Computed values

According to GGA-PBEsol, ordered CdS0.25Se0.25Te0.5 [R3m] has an enthalpy of formation of -0.5 eV atom⁻¹.
According to r2SCAN meta-GGA, Ac1 Na1 Pb2 S2 Se2 [Imm2] has an enthalpy of formation of -1.4 eV atom⁻¹.
At the HSE06 hybrid DFT level, B1 Ca1 N1 Ni1 [P4/nmm] (remark: doubtful: it includes the strain energy of another functional's geometry) shows an enthalpy of formation of -0.9 eV atom⁻¹.
At the RPA@r2SCAN level, Li1 S1 Se1 Y1 [R3m] (remark: doubtful: it includes the strain energy of another functional's geometry) shows an enthalpy of formation of -2.1 eV atom⁻¹.
According to r2SCAN+SOC, Sc2 Zn1 Zr1 [P4/mmm] (remark: doubtful: it includes the strain energy of another functional's geometry) has an enthalpy of formation of -0.2 eV atom⁻¹.
At the SG4 level, Al1 Rb1 Te2 [I4/mcm] shows an enthalpy of formation of -0.7 eV atom⁻¹.
According to r2SCAN meta-GGA, Bi1 Ga5 P4 [R3m] has an enthalpy of formation of -0.3 eV atom⁻¹.
According to DFT-LDA, Ge1 Nb1 Si5 Ta2 [C2] (remark: doubtful: it includes the strain energy of another functional's geometry) has an enthalpy of formation of -0.5 eV atom⁻¹.
At the SevenNet-0 (machine-learned potential) level, YHf2N3 [P-3m1] shows an enthalpy of formation of -1.8 eV atom⁻¹.
At the GGA-PBEsol level, Hf1 Pd1 Sn1 [Cmcm] shows an enthalpy of formation of -0.6 eV atom⁻¹.
At the MACE-MPA-0 (machine-learned potential) level, TiTaPdAl3 [Amm2] shows an enthalpy of formation of -0.4 eV atom⁻¹.
At the HSE06 hybrid DFT level, Ge2 Pd1 Y1 Zn1 [I-4m2] (remark: doubtful: it includes the strain energy of another functional's geometry) shows an enthalpy of formation of -0.8 eV atom⁻¹.
According to HSE06 hybrid DFT, Ba2 Ca1 Si6 [R-3] (remark: doubtful: it includes the strain energy of another functional's geometry) has an enthalpy of formation of -0.4 eV atom⁻¹.
At the AM05 level, Ag1 In1 Se3 Zr1 [P21/m] (remark: doubtful: it includes the strain energy of another functional's geometry) shows an enthalpy of formation of -0.8 eV atom⁻¹.
At the r2SCAN meta-GGA level, VPd [P2/m] shows an enthalpy of formation of -0.2 eV atom⁻¹.
According to r2SCAN meta-GGA, Cs1 F6 Rb2 Sb1 [R3] has an enthalpy of formation of -2.8 eV atom⁻¹.
According to GGA-PBEsol, Cd1 Hf1 Ru2 [P4/mmm] has an enthalpy of formation of -0.1 eV atom⁻¹.
At the SevenNet-l3i5 (machine-learned potential) level, Cr1 Pb1 Ru2 [R-3m] shows an enthalpy of formation of 0.3 eV atom⁻¹.
According to DFT-LDA, Si1 Te1 Y2 [P4/mmm] has an enthalpy of formation of -1.1 eV atom⁻¹.
According to PET-OMat-S (machine-learned potential), Ru3 Sc2 Sn1 [P-3m1] has an enthalpy of formation of -0.5 eV atom⁻¹.
According to PET-OMAD-S (machine-learned potential), ordered AgIn0.5Ga0.5S0.5Se1.5 [P1] has an enthalpy of formation of -0.4 eV atom⁻¹.
According to HSE06 hybrid DFT, In1 Zn2 Zr3 [P4/mmm] has an enthalpy of formation of -0.3 eV atom⁻¹.
At the MS1 level, Ag1 Au1 Pd2 Si4 Sr2 [C222] shows an enthalpy of formation of -0.5 eV atom⁻¹.
According to SevenNet-l3i5 (machine-learned potential), VRh [Cmmm] has an enthalpy of formation of -0.4 eV atom⁻¹.
According to HSE06 hybrid DFT, Al4 Co1 Cu2 Ni1 Pt2 [Cm] has an enthalpy of formation of -0.4 eV atom⁻¹.
At the DFT-LDA level, Hf2NbTiN2 [Amm2] (remark: doubtful: it includes the strain energy of another functional's geometry) shows an enthalpy of formation of -1.5 eV atom⁻¹.
At the GGA-PBEsol level, ordered InP0.2As0.4Sb0.4 [R3m] shows an enthalpy of formation of -0.1 eV atom⁻¹.
At the r2SCAN meta-GGA level, ordered Cd0.2Zn0.8S0.2Se0.8 [I-4m2] shows an enthalpy of formation of -0.8 eV atom⁻¹.
At the r2SCAN+D3(BJ) level, Bi1 O2 S1 Sc1 [P4mm] shows an enthalpy of formation of -2.2 eV atom⁻¹.
At the r2SCAN+rVV10 level, AgGaTe2 [P3m1] shows an enthalpy of formation of 0.0 eV atom⁻¹. Experiment gives AgGaTe2 (I-42d) a formation enthalpy of -119.6 kJ/mol (298 K, EMF).
According to GGA-PBEsol, ordered Cs0.5Rb1.5NiO2 [Amm2] has an enthalpy of formation of -1.1 eV atom⁻¹.
According to r2SCAN meta-GGA, Ag1 Al3 As2 Te2 [P-4m2] has an enthalpy of formation of -0.5 eV atom⁻¹.